Task: estimate the r2SCAN+U and HSE06 result for ZrVO₄ (space group I4₁/a, tetragonal).
Answer: highest polar longitudinal frequency 856 cm-1

Task: estimate the r2SCAN result for alpha-bismuth oxide.
Answer: highest polar longitudinal frequency 568 cm-1

Q: What does r2SCAN+U and HSE06 give for Mg₁₄ZnVO₁₆ (space group Pmmm, orthorhombic)?
A: The highest polar longitudinal frequency is 712 cm-1.

Q: What does r2SCAN and r2SCAN+rVV10 give for WMo2S6 (space group P3m1)?
A: The highest polar longitudinal frequency is 473 cm-1.

Q: What does PBEsol+U give for EuMnSbF (space group P4/nmm, tetragonal)?
A: The highest polar longitudinal frequency is 317 cm-1.

Q: What does r2SCAN and PBEsol+U give for AgAlCr₄S₈ (space group F4̄3m, cubic)?
A: The highest polar longitudinal frequency is 419 cm-1.

Q: What does r2SCAN and r2SCAN+rVV10 give for NaH2AsO4·H2O (space group P21/m)?
A: The highest polar longitudinal frequency is 3558 cm-1.

Task: estimate the r2SCAN and r2SCAN+rVV10 result for BaMgS₂ (space group Pnma, orthorhombic).
Answer: highest polar longitudinal frequency 436 cm-1

Task: estimate the r2SCAN result for BiRhS (space group P2₁3, cubic).
Answer: highest polar longitudinal frequency 312 cm-1

Q: What does r2SCAN and r2SCAN+rVV10 give for Pb3SI3Br (space group P21/m)?
A: The highest polar longitudinal frequency is 294 cm-1.

Task: estimate the r2SCAN result for AgZn₂GaO₄ (space group I4̄2m, tetragonal).
Answer: highest polar longitudinal frequency 664 cm-1

Q: What does r2SCAN and HSE06 give for LaCu₂O₄ (space group I4₁/a, tetragonal)?
A: The highest polar longitudinal frequency is 626 cm-1.

Task: estimate the r2SCAN result for lanthanum heptatantalate (LaTa₇O₁₉) (space group P6̄c2, hexagonal).
Answer: highest polar longitudinal frequency 991 cm-1

Task: estimate the r2SCAN and r2SCAN+rVV10 result for BaIn2Se2S2 (space group Cccm).
Answer: highest polar longitudinal frequency 328 cm-1

Q: What does r2SCAN+U and HSE06 give for Sr₆NiRu₂O₁₂ (space group C2/m, monoclinic)?
A: The highest polar longitudinal frequency is 790 cm-1.

Q: What does r2SCAN+U and HSE06 give for LaMnO₄ (space group P2₁/c, monoclinic)?
A: The highest polar longitudinal frequency is 912 cm-1.